First-principles data

We ran LDA on KScTi2O6 (Amm2) (remark: doubtful: it includes the strain energy of another functional's geometry) and found that its formation energy from the elements is -3.25 eV/atom.
When InAl2Sb3 (Cm) (Cm order with 44% unlike pairs) is calculated with MACE-MPA-0 (machine-learned potential), the formation energy from the elements is -0.14 eV/atom.
We ran HSE06 on In4GaAs2P3 (I-4m2) and found that its calculated band gap is 0.82 eV.
We ran LDA on GaAlS3 (R-3) (remark: without LO-TO splitting) and found that its highest phonon wavenumber at q = 0 (without LO–TO splitting) is 412 1/cm.
We ran r2SCAN on Cd2HgSeTe2 (P3m1) (-0.75% biaxial strain in the (0001) plane) and found that its energy relative to the unstrained structure is 0.865 meV per atom and its mean in-plane normal stress in the tension-positive convention is -0.484 GPa.
When a free-standing 2D crystal of TaVS2Se2 (in the TaNbS2Se2 lattice) is calculated with PBEsol (remark: doubtful), the near-Fermi-level density of states (DOS, window half-width ≈ 0.2 eV) is 0.500 states/eV per atom.
We ran PBE0@PBE on Si3GeO8 (C2) (+1.12% shear strain between [010] and [001]) and found that its calculated minimum direct energy gap is 7.513 eV.
When Ge3Si7 (Cm) (+4.5% shear strain between [001] and [010]) is calculated with Tersoff (force field), the energy relative to the unstrained structure is 6.312 meV per atom and the shear stress is 2.154 GPa.